According to HSE, CrAg$_{3}$O$_{4}$F (P$\bar{4}$3m) has a calculated min. direct gap of 2.78 eV.
At the HSE level, InYTe$_{2}$ (R$\bar{3}$m) shows a calculated min. direct gap of 1.43 eV, a calculated density of 5.58 g/cm³ and a decomposition energy (negative if stable) of 17 meV/atom.
According to r²SCAN, AuBeCsS$_{2}$ (Cmme) has a calculated min. direct gap of 1.70 eV and a calculated E$_{gap}$ with SO coupling of 1.52 eV.
According to HSE, LaPb$_{2}$SbO$_{6}$ (R3) has a calculated min. direct gap of 4.07 eV, a calculated density of 8.05 g/cm³ and a decomposition energy (negative if stable) of 78 meV/atom.
At the HSE level, potassium trifluoroberyllate (Pnma) shows a calculated min. direct gap of 9.34 eV.
According to r2SCAN+U, MoBAs$_{2}$O$_{9}$ (P4cc) has a calculated min. direct gap of 2.17 eV.
At the r²SCAN level, AcCmIn2Po4 (I-4m2) shows a calculated min. direct gap of 0.61 eV.
At the HSE level, Li5O2F (P3m1) shows a calculated min. direct gap of 5.95 eV.